Computed values

HSE06+rVV10 on r2SCAN+rVV10 geometries predicts that single W atom on freestanding 1H-MoSe2 monolayer with one Se vacancy in the top Se layer (deposited from above, final relaxed position, 80 atoms in the periodic sheet) has a highest filled level relative to the vacuum (on the atom's side) of -5.36 eV and a lowest empty level relative to the vacuum (on the atom's side) of -4.23 eV.
HSE06 on r2SCAN+rVV10 geometries gives gadolinium-doped tetragonal ZrO2 (space group P42/nmc) with Gd on 6.25% of its cation sites and compensating vacancies on 1.56% of its O sites (in-plane cell vectors of the polar phase's (111) plane scaled by +2% biaxial strain, own orientation of lowest energy, one special quasi-random Zr30Gd2O63 cell) (remark: not checked against measurements; the tetragonal cell is distorted, and is tetragonal only on average; 4f levels left out) a highest filled level relative to the polar Pca21 film's (aligned at the anions) of -0.07 eV and a lowest empty level relative to the polar Pca21 film's (aligned at the anions) of 0.40 eV.
LDA predicts that Sc-doped wurtzite GaN with Sc on 33.3% of cation sites, confined to alternate (0001) planes (free of stress, Ga32Sc16N48 per cell, coherent 180° polarization switching through the hexagonal layered form) has a spontaneous polarization (half the charge switched along c) of 120.1 μC/cm².
r2SCAN+rVV10 predicts that a free-standing (001) slab of tetragonal (P42/nmc) ZrO2 with 6 cation layers (Miller indices referred to a 3.6 × 3.6 × 5.2 Å cell, 2 NH3 adsorbed per 26 Å² surface cell on each side) (remark: not checked against measurements; it may have no barrier to the lower form; only metastable) has a change from the bulk in the spacing between cation layers 1 and 2 (counted from the surface, mean of both faces) of 5.4 %, a change from the bulk in the spacing between cation layers 2 and 3 (counted from the surface, mean of both faces) of 1.0 % and a change from the bulk in the spacing between cation layers 3 and 4 (counted from the surface, mean of both faces) of 0.8 %.
DD-PBE0 on HSE06 geometries predicts that a B-vacancy complex (B_C–V_C) in diamond (C) (charge 0, spin 1/2, about Cs symmetry, nucleus: C with 4 C at 1.54 to 1.56 Å, 2.44 Å from the atom with the most spin, mean of 2 alike, the higher in isotropic coupling's size of 2 such) (remark: may be spin-contaminated) has an isotropic ¹³C hyperfine coupling a of 23.3 MHz, an axial ¹³C hyperfine coupling b (A∥ = a + 2b) of 3.70 MHz and a net spin on the atom (in its Voronoi cell) of 0.028 electrons.
ωB97X-V gives the product complex of the gas-phase ligand exchange MoOF4 + AlH3 → MoH(O)F3 + AlH2F (singlet) a Mo-F distance (bond that the reaction breaks) of 3.94 Å, a Mo-F Mayer bond order (bond that the reaction breaks) of 0.00, a Al-H distance (bond that the reaction breaks) of 2.75 Å, a Al-H Mayer bond order (bond that the reaction breaks) of 0.00, a Mo-H distance (bond that the reaction forms) of 1.67 Å and a Mo-H Mayer bond order (bond that the reaction forms) of 0.92.
RPBE//r2SCAN+rVV10 gives the reaction GeH2* → Ge* + H2(g) (elimination from an adsorbed fragment; the group's H leaves with one of its own H atoms) bridging neighbouring atoms of two dimers in one row (Ge and Ge) on 2×1-reconstructed Si(001) with a single atomic layer of Ge at the surface, otherwise H-saturated (surface supercell of 2.36 nm²) (remark: not checked against measurements) a reaction energy (to the separated products) of 0.27 eV, a reaction energy (to the adsorbed products, before desorption) of 0.27 eV and a desorption energy of the gaseous product of 0.00 eV.
ωB97M-V//ωB97X-D3(BJ) predicts that gaseous La(tBu)Cl (name: (tert-butyl)chlorolanthanum) (remark: not checked against measurements) has an adiabatic ionization energy (the cation is rearranged) of 4.99 eV.
r2SCAN+rVV10 predicts that the Zr_Hf defect at the head-to-tail 90° (011) domain wall in Pca21 HfO2 (twin with axes permuted to (a,c,b), O remaining in its tetrahedral cation cage as the wall advances, one defect of charge 0 per 74 Å² of wall, located at (0.5, 0.5, 0) in the nonpolar parent cell) (remark: not checked against measurements) has a barrier for the wall to step through the defect (easier direction) of 0.045 eV, a barrier for the wall to step through the defect (harder direction) of 0.097 eV, a highest overall climb for the wall to pass the defect (easier direction) of 0.124 eV, a highest overall climb for the wall to pass the defect (harder direction) of 0.124 eV and a barrier for the same area of wall without the defect of 0.069 eV.
r2SCAN + defect scattering theory gives B substituting for Pt in an off-center position in PtSi in Pnma (remark: not checked against measurements; the crystal distorts easily, so it may depend on the cell; a host atom left its site as it relaxed) a residual resistivity in the dilute limit (averaged over directions) of 48.7 μΩ cm per at.%.
RPBE gives Nb3Be2 in P4/mbm (remark: not checked against measurements) a product ρλ of resistivity and mean free path (constant mean free path, along a) of 10.9 ×10⁻¹⁶ Ω m², a product ρλ of resistivity and mean free path (constant mean free path, along c) of 7.66 ×10⁻¹⁶ Ω m² and a product ρλ of resistivity and mean free path (constant mean free path, averaged over directions) of 9.54 ×10⁻¹⁶ Ω m².
harmonic transition-state theory on RPBE//rev-vdW-DF2 predicts that F loss from adsorbed MoNF to give MoN* and F* on β-Mo2N(001) with Mo/N termination has a log10 of the forward rate constant in s⁻¹ (200 °C) of -2.0, a log10 of the forward rate constant in s⁻¹ (300 °C) of 0.6, a log10 of the forward rate constant in s⁻¹ (400 °C) of 2.4 and a log10 of the backward rate constant in s⁻¹ (300 °C, per site at unit coverages) of 7.9.